* orthorhombic Ge5C(100) surface [Imm2, no. 44], 7.6 Å thin film: RPBE (remark: doubtful: it includes the strain energy of another functional's geometry) surface energy 0.75 J/m²
* tetragonal Ru2TiTa(110) surface [P4/mmm, no. 123], 6.6 Å thin film: PET-OMAD-S (machine-learned potential) surface energy 2.44 J/m²
* rocksalt silver monochloride(001) surface [Fm-3m, no. 225], 16.3 Å thin film: DFT-PBE (remark: doubtful: it includes the strain energy of another functional's geometry) surface energy 0.10 J/m²
* NaSnSb [P63mc], (10-10) surface, 7.5 Å film: DFT-PBEsol surface energy 0.54 J/m²
* monoclinic AlGa2P2As(010) surface [Cm, no. 8], 5.9 Å thin film: DFT-PBEsol surface energy 0.91 J/m²
* hexagonal zirconium(III) nitride(10-10) surface [P63/mmc, no. 194], 5.5 Å thin film: DFT-PBEsol (remark: doubtful: it includes the strain energy of another functional's geometry) surface energy 2.30 J/m²
* CaBeTiPb2 [P4/nmm], (100) surface, 4.5 Å film: DFT-PBE surface energy 0.68 J/m²
* monoclinic Mg2STe(010) surface [Cm, no. 8], 4.3 Å thin film: PW91 (remark: doubtful: it includes the strain energy of another functional's geometry) surface energy 0.35 J/m²
* rhombohedral TiZrN2(10-10) surface [R-3m, no. 166], 3.6 Å thin film: DFT (LDA) surface energy 3.10 J/m²
* rhombohedral SrBaF4(11-20) surface [R-3m, no. 166], 4.3 Å thin film: DFT (LDA) surface energy 0.63 J/m²
* tetragonal MoWGe2Si2(110) surface [P4mm, no. 99], 9.3 Å thin film: DFT-PBE surface energy 1.91 J/m²
* LiRhAl2 [Fm-3m], (110) surface, 12.7 Å film: DFT-PBE (remark: doubtful: it includes the strain energy of another functional's geometry) surface energy 1.28 J/m²